Calculated properties

At the SevenNet-l3i5 (machine-learned potential) level, Li1 O2 Sb1 (space group C2/c) shows an E_form of -1.27 eV per atom. At the DFT-PBE level, Ca2 F6 Sr1 (space group I4/mmm) shows an E_form of -3.91 eV per atom. At the DFT-PBE level, Al2 Ba1 Hf1 O6 (space group R32) (remark: doubtful: it includes the strain energy of another functional's geometry) shows an E_form of -2.85 eV per atom. At the SevenNet-l3i5 (machine-learned potential) level, CeAuSn (space group P63mc) shows an E_form of -0.72 eV per atom. At the PET-OMat-S (machine-learned potential) level, Cr1 Pt3 Si4 (space group R3) shows an E_form of -0.41 eV per atom. According to DFT-PBE, Fe3 Mn1 P2 (space group Pm) has an E_form of -0.51 eV per atom. According to DFT-PBE, Fe1 Mg6 Ni1 O8 (space group Fm-3m) (remark: not the ground state; doubtful) has an E_form of -2.20 eV per atom. At the DFT-PBEsol level, Ga1 N2 Sc1 (space group P-3m1) shows an E_form of -1.12 eV per atom. At the DFT-PBE level, LaGdH6 (space group R-3m) shows an E_form of -0.56 eV per atom. At the DFT (LDA) level, Hg1 Pb1 Se2 (space group P-6m2) (remark: doubtful: it includes the strain energy of another functional's geometry) shows an E_form of -0.10 eV per atom. At the SevenNet-l3i5 (machine-learned potential) level, Bi2 Cs1 La1 O7 (space group P4/mmm) shows an E_form of -1.54 eV per atom. According to MACE-MPA-0 (machine-learned potential), a freestanding sheet of iridium(IV) oxide has an E_form of -0.70 eV per atom. According to r2SCAN+rVV10, C1 Ge4 Si4 Sn1 (space group Imm2) (remark: doubtful: it includes the strain energy of another functional's geometry) has an E_form of 0.23 eV per atom. At the PBE+D3(BJ) level, SiTiN2F2 (space group Cmmm) shows an E_form of -1.60 eV per atom. At the DFT-PBEsol level, defect chalcopyrite manganese gallium sulfide (FM spin arrangement) shows an E_form of -0.64 eV per atom. According to DFT-r2SCAN, As1 C1 Ni8 (space group P4/mmm) (remark: doubtful: it includes the strain energy of another functional's geometry) has an E_form of 0.61 eV per atom. At the DFT-PBE level, Ga1 N2 Y1 (space group I4_1/amd) shows an E_form of -0.77 eV per atom. At the WC level, Al1 As2 Ga2 Sb1 (space group P3m1) shows an E_form of -0.23 eV per atom. At the SevenNet-l3i5 (machine-learned potential) level, Mg1 Os2 Sc1 Y4 (space group R-3m) shows an E_form of -0.09 eV per atom. At the DFT (LDA) level, Br4 Li1 Sc1 (space group Cmmm) shows an E_form of -1.96 eV per atom. At the DFT-PBE level, Cu1 Mg1 P2 Sr1 (space group P3m1) shows an E_form of -0.67 eV per atom. According to PET-OMat-S (machine-learned potential), Mn2 Ni3 Pd3 (space group P4mm) has an E_form of -0.16 eV per atom. At the vdW-DF-C09 level, Ba2 Nb1 O6 Pb1 (space group P4/mmm) shows an E_form of -2.72 eV per atom. In the lab, GaTe (C2/m) shows a formation enthalpy of -78 kJ/mol (298 K, calorimetry). At the DFT-PBE level, ε-gallium monotelluride (remark: doubtful: it includes the strain energy of another functional's geometry) shows an E_form of -0.35 eV per atom. When Si2N2O (Cmc21) is measured, the formation enthalpy is -925 kJ/mol (sinoite, 298.15 K). According to DFT-PBEsol, sinoite (disilicon dinitride oxide) (remark: doubtful: it includes the strain energy of another functional's geometry) has an E_form of -1.79 eV per atom. According to PBE+U, Ge1 O8 V3 (space group C2) has an E_form of -2.21 eV per atom. According to DFT-PBE, C1 Ge7 (space group P3m1) (remark: doubtful: it includes the strain energy of another functional's geometry) has an E_form of 0.35 eV per atom. At the PET-OMat-S (machine-learned potential) level, FeCrGe (space group P63/mmc) shows an E_form of 0.07 eV per atom. At the PET-OMAD-S (machine-learned potential) level, Al10 Nb1 Ta1 (space group R-3) shows an E_form of -0.21 eV per atom. Experimentally, NiTe (P63/mmc) has a formation enthalpy of -38 kJ/mol (298 K). According to PET-OMat-S (machine-learned potential), NiAs-type NiTe (space group P63/mmc) has an E_form of -0.19 eV per atom. At the DFT-PBE level, Mg5 Pb1 Se1 Te5 (space group P3m1) shows an E_form of -0.81 eV per atom. Measurements on SiO2 (P41212) find a formation enthalpy of -909.5 kJ/mol (α-cristobalite, 298 K). At the r2SCAN+D4 level, α-cristobalite silicon(IV) oxide shows an E_form of -3.07 eV per atom.